Computed values

PBEsol predicts that O substituting for N at the Σ13 (510)[001] symmetric tilt grain boundary in rock-salt TiN (1 solute atom per 0.91 nm²) (remark: not checked against measurements) has an energy change on moving the solute from a substitutional site in bulk TiN to the most stable segregation site of -0.48 eV.
ωB97M-V//ωB97X-D3(BJ) gives the gas-phase metathesis (MeCp)PtMe₃ + SiH2Cl2 → (MeCp)PtMe₂Cl + SiH2ClCH3 (remark: not checked against measurements) a molar Gibbs energy change on reaction at 100 °C and a pressure of 1 bar of 11.0 kJ mol⁻¹, a molar Gibbs energy change on reaction at 200 °C and a pressure of 1 bar of 10.1 kJ mol⁻¹, a molar Gibbs energy change on reaction at 300 °C and a pressure of 1 bar of 9.1 kJ mol⁻¹ and a molar Gibbs energy change on reaction at 400 °C and a pressure of 1 bar of 8.0 kJ mol⁻¹.
HSE06 ΔSCF predicts that an O atom (bonded to 3 Al at 1.72 to 1.91 Å; 4.0 Å from the defect's centre; 3.4 Å into the amorphous Al2O3 from the interface at the N face (000-1) of GaN) at interstitial H (charge -1; 5.2 Å into the amorphous Al2O3 from the interface at the Ga face (0001) of GaN) in a stack of Al2O3/GaN(0001) stack (remark: atoms' shifts narrowly missed their lab check; one small model of the interface; the glass has partly ordered; atoms move off their sites) has an oxygen 1s binding energy minus its average over the interior of the amorphous Al2O3 lacking the defect of -1.00 eV.
TASK gives interstitial H near the interface of SiO2 on relaxed Si0.25Ge0.75(001) (0.4 Å into the Si0.25Ge0.75 from interface 1, bonded to 2 Si at charge +1, bonded to 1 Si at charge -1) (remark: one site in one model; a metastable level in HSE06; the same calculation in HSE06 missed its lab check) a (+1/0) charge transition level above the VBM of Si0.25Ge0.75 of 0.57 eV.